crystal	symmetry	case	observed	method	remark	result
RhZrAs	#62	-	-	PBEsol	-	formation energy per atom -1.1 eV atom⁻¹
HfZr5VSb2	Amm2	-	-	MACE-MPA-0 (machine-learned potential)	-	bulk elastic modulus 104 GPa
SnSrO3	#167	Ag_Sr center, 25% Ag	-	TASK	doubtful: the cells may differ in a second way, such as a distortion that only some of them made, so their differences needn't come from the stated change	max. atomic spin moment m_s 0.365 μ_B
Al6CuPt3	#156	Pt_i[0] center, 40-atom cell	-	r2SCAN	-	DOS near E_F (about ±0.4 eV) 0.175 states/eV per atom
ZnCd3S2Se2	#38	v_Cd[0] center (next to 4 S and 2 Se), 32-atom cell	-	LDA	doubtful: the moment doesn't fit the electron count, so bands are partly filled on this k-mesh	total magnetization of the cell 0.787 μ_B; max. atomic spin moment m_s 0.176 μ_B
Ti4HfN4	#87	-	-	r²SCAN+SOC	-	formation energy per atom -1.8 eV atom⁻¹
TiCsSeS2(100) surface	#2	10.8 Å film	-	PBEsol	-	E_vac − E_CBM 4.1 eV
Ga3As2Sb(110) surface	#36	8.1 Å film	-	HISS+SOC	-	theoretical lowest direct bandgap 2.197 eV
SnInAu2	-	(100)-oriented film, about 8 Å thick ({11-20} on the underlying hexagonal axes), with Ag for the outermost In	-	HSE06	-	DOS near E_F (about ±0.2 eV) 0.288 states/eV per atom
NiPtCo4Fe4	#38	-	-	PBEsol	without LO-TO splitting	highest phonon wavenumber at q = 0 (without LO–TO splitting) 301 cm^-1
SnSr2O4	#138	Na_Sn center, 1 in 4	-	optB88-vdW	-	total magnetization of the cell 3 μ_B; max. atomic spin moment m_s 0.658 μ_B
SnPbS2(010) surface	#12	4.1 Å film	bulk SnPbS2 (Pnma): optical gap = 1.05 eV	HISS+SOC	-	theoretical band-gap energy 2.1 eV